Computed values

Within r2SCAN+rVV10//rev-vdW-DF2, the reaction Ru(acac)2(CO)2* → Ru(CH3C(O)CHC(CH2)O)(acac)(CO)2* + H* on Ru(0001) precovered with 15.7 Si per nm² (1.59 nm² cell, acac: acetylacetonate) (remark: the same calculation in rev-vdW-DF2 missed its lab check on clean surfaces' barriers; the search may have missed a lower arrangement of the layer; the barrier may be too low, as DFT didn't follow the whole path) is found to have a reaction barrier measured from the adsorbed reactant of 0.41 eV and a TS energy vs. gas-phase reactant of -0.49 eV.
the bond scission of adsorbed CHCHCHCHCCC that gives CCHCHCHCCC* and H* on molybdenum (110) was studied in optB88-vdW//rev-vdW-DF2 (remark: the same calculation in rev-vdW-DF2 missed its lab check), where its reaction barrier measured from the adsorbed reactant equals 0.45 eV.